Simulation summary

Q: What does DFT-PBEsol give for a 2D form of O4PbSn3 (+2.4% uniaxial strain along the shortest lattice vector) (remark: doubtful)?
A: The electron affinity (EA) is 2.19 eV.

Task: estimate the HSE06@PBE result for a sheet of GeBi2Te4 (-1% uniaxial strain in its plane, at right angles to a shortest lattice vector) (remark: doubtful).
Answer: electron affinity (EA) 4.08 eV

Task: estimate the DFT-r2SCAN result for a 2D form of BaBi2Te4.
Answer: electron affinity (EA) 4.57 eV

Q: What does PBE0@PBE give for a 2D form of INZn2 (remark: doubtful)?
A: The electron affinity (EA) is 3.38 eV.

Q: What does DFT-PBE give for a 2D form of MoTe4W (+0.8% equibiaxial in-plane strain) (remark: doubtful: the k-points may have missed a band edge, or a crossing of bands)?
A: The electron affinity (EA) is 3.80 eV.

Task: estimate the SCAN result for a 2D form of HfS4Zr.
Answer: electron affinity (EA) 5.27 eV

Task: estimate the DFT-PBEsol result for a 2D form of GaS2Tl (+1% equibiaxial in-plane strain) (remark: doubtful).
Answer: electron affinity (EA) 5.45 eV

Q: What does DFT (LDA) give for a 2D form of PdS5Ta2 (with the lattice vectors of PdTa2Se5)?
A: The electron affinity (EA) is 5.65 eV.

Task: estimate the DFT-PBE result for a 2D form of I2Mg.
Answer: electron affinity (EA) 2.80 eV

Q: What does DFT-PBEsol give for a sheet of InGaS2 (remark: doubtful)?
A: The electron affinity (EA) is 4.24 eV.

Q: What does PBEsol+D3 give for a 2D form of GaSe?
A: The electron affinity (EA) is 3.54 eV.

Task: estimate the DFT-PBEsol result for a sheet of MoS2 (-0.8% biaxial strain in its plane).
Answer: electron affinity (EA) 3.99 eV